Within PBEsol + Boltzmann transport with a constant mean free path, Pd16S7 in I-43m (r2SCAN structure) (remark: the same calculation in r2SCAN missed its lab check) is found to have an apparent carrier density from the size of the mean Hall coefficient at 295 K of 1.26 ×10²² cm⁻³ and a Hall mobility at 295 K per nm of mean free path of 1.89 cm²/(V s). Within r2SCAN + Boltzmann transport with a constant mean free path, NbRh in P2/m (r2SCAN structure, axes b < a < c) (remark: this method missed its lab check; the lattice has imaginary phonons at 295 K in one or more functionals) is found to have an apparent carrier density from the size of the mean Hall coefficient at 295 K of 11.0 ×10²² cm⁻³ and a Hall mobility at 295 K per nm of mean free path of 0.730 cm²/(V s). Within r2SCAN + spin-orbit coupling + Boltzmann transport with a constant mean free path, Pt2CdZn in P4/mmm (DFT-r2SCAN optimised crystal structure) (remark: the same calculation in r2SCAN missed its lab check) is found to have an apparent carrier density from the size of the mean Hall coefficient at 295 K of 4.67 ×10²² cm⁻³ and a Hall mobility at 295 K per nm of mean free path of 1.10 cm²/(V s). Within HSE06 + Boltzmann transport with a constant mean free path, Lu2MgGe2 in P4/mbm (r2SCAN structure) (remark: the same calculation in r2SCAN missed its lab check) is found to have an apparent carrier density from the size of the mean Hall coefficient at 295 K of 1.77 ×10²² cm⁻³ and a Hall mobility at 295 K per nm of mean free path of 1.07 cm²/(V s). Within HSE06 + Boltzmann transport with a constant mean free path, Na2CdSn in P63/mmc (r2SCAN structure) (remark: the same calculation in r2SCAN missed its lab check; its Fermi surface is small, so slight doping could change this greatly; so anisotropic that a polycrystal's value can lie far from the mean) is found to have an apparent carrier density from the size of the mean Hall coefficient at 295 K of 0.0218 ×10²² cm⁻³ and a Hall mobility at 295 K per nm of mean free path of 6.09 cm²/(V s). CsCl-type MgRh in Pm-3m (DFT-r2SCAN optimised crystal structure) was studied in LAK + Boltzmann transport with a constant mean free path (remark: the same calculation in r2SCAN missed its lab check), where its apparent carrier density from the size of the mean Hall coefficient at 295 K equals 6.39 ×10²² cm⁻³ and its Hall mobility at 295 K per nm of mean free path equals 1.26 cm²/(V s). Within r2SCAN + spin-orbit coupling + Boltzmann transport with a constant mean free path, thiospinel CuZr2S4 (DFT-r2SCAN optimised crystal structure) (remark: the same calculation in r2SCAN missed its lab check) is found to have an apparent carrier density from the size of the mean Hall coefficient at 295 K of 0.763 ×10²² cm⁻³ and a Hall mobility at 295 K per nm of mean free path of 3.71 cm²/(V s). Within PBEsol + Boltzmann transport with a constant mean free path, Sc6Pb5 in Ibam (after r2SCAN structural relaxation, unit cell with c < a < b) (remark: the same calculation in r2SCAN missed its lab check) is found to have an apparent carrier density from the size of the mean Hall coefficient at 295 K of 0.689 ×10²² cm⁻³ and a Hall mobility at 295 K per nm of mean free path of 2.20 cm²/(V s). PtPb4 in P4/nbm (DFT-r2SCAN optimised crystal structure) was studied in r2SCAN + spin-orbit coupling + Boltzmann transport with a constant mean free path (remark: the same calculation in r2SCAN missed its lab check; the mean Hall coefficient's sign depends on the scattering that is assumed), where its apparent carrier density from the size of the mean Hall coefficient at 295 K equals 1.40 ×10²² cm⁻³ and its Hall mobility at 295 K per nm of mean free path equals 2.12 cm²/(V s). Within HSE06 + Boltzmann transport with a constant mean free path, NbRuB in Pmma (crystal structure from r²SCAN, cell edges b, c, a in order of increasing length) (remark: the same calculation in r2SCAN missed its lab check; so anisotropic that a polycrystal's value can lie far from the mean) is found to have an apparent carrier density from the size of the mean Hall coefficient at 295 K of 1.02 ×10²² cm⁻³ and a Hall mobility at 295 K per nm of mean free path of 3.86 cm²/(V s). Within r2SCAN + Boltzmann transport with a constant mean free path, BaMg4Si3 in P4/mmm (DFT-r2SCAN optimised crystal structure) (remark: this method missed its lab check) is found to have an apparent carrier density from the size of the mean Hall coefficient at 295 K of 0.0979 ×10²² cm⁻³ and a Hall mobility at 295 K per nm of mean free path of 5.56 cm²/(V s). Within r2SCAN + spin-orbit coupling + Boltzmann transport with a constant mean free path, Hf3Ir5B2 in P4/mbm (DFT-r2SCAN optimised crystal structure) (remark: the same calculation in r2SCAN missed its lab check; so anisotropic that a polycrystal's value can lie far from the mean; numerically unsure, as it hardly conducts in one direction) is found to have an apparent carrier density from the size of the mean Hall coefficient at 295 K of 0.102 ×10²² cm⁻³.